formula, symmetry, system, theory, remark, result
WMoTe₄, P3̄m1, "Cl on the Te site (Cl_Te) (site 1 of 4), 1 in 24", rev-vdW-DF2, doubtful, net spin moment of the cell 0.375 μB; largest spin moment on one atom 0.096 μB
HfSSe, P2₁/m, "two-dimensional structure, 1 layer", PBE+D3(BJ), -, ionization energy 5.8 eV
CdZnO2, P3m1, "(11-20) surface, 6.9 Å film", HSE03, -, electron affinity 4.7 eV
spinel CoCr2O4, Fd-3m, "neutral Cr vacancy, 28-atom cell", PBEsol, -, net spin moment of the cell 6 μB; largest spin moment on one atom 2.313 μB
Co₂PtNiAl₄, Amm2, -, WC, -, net moment 0.2 μB/atom
ScAlO3, R3c, "(11-20) surface, 5.1 Å film", SevenNet-0 (machine-learned potential), -, surface energy 1.3 J/m2
TiVC₂, P4/mmm, "(110) facet, 12.6 Å film", PBE, doubtful: it includes the strain energy of another functional's geometry, surface energy 1.3 J/m2
Si3C, R-3m, "P substituting for Si (next to 3 C), 16.7% P", LDA, -, density of states within about 0.4 eV of the Fermi level 0.230 states/eV per atom
HgMg₂SeTe₂, Imm2, "(100) facet, 9.0 Å film", HSE06@PBE, -, electron affinity 3.7 eV
HZO (HfZrO₄), Pmmn, -, r²SCAN, -, lattice constant a 3.582 Å; lattice constant b 3.582 Å; lattice constant c 10.40 Å; density 8.307 g/cm³; mean distance to the nearest neighbour 2.064 Å; shortest distance between two atoms 2.057 Å
SrMgScCd, -, "(110) slab, about 8 Å thick", LDA, -, lattice constant a 5.204 Å; lattice constant b 7.592 Å; mean distance to the nearest neighbour 3.010 Å; height between the outermost atoms 6.084 Å
α-bismuth(III) oxide, -, "(010) facet, 16.2 Å film", PBE+D4, -, ionization energy 5.0 eV